Calculated properties

r2SCAN+D3(BJ) gives MgAlInS4 (P222) a mean electron effective mass of 0.27 electron masses.

HISS gives HfSe (P6_3/mmc) (remark: without LO-TO splitting) a highest zone-center phonon frequency of 210 cm⁻¹.

r2SCAN+D3(BJ)+SOC gives A15 Ta3Sn a density of states within about 0.4 eV of the Fermi level of 0.962 states/eV per atom.

vdW-DF-C09 predicts that CaZnSi (Cmcm) has a density of states within about 0.4 eV of the Fermi level of 0.278 states/eV per atom.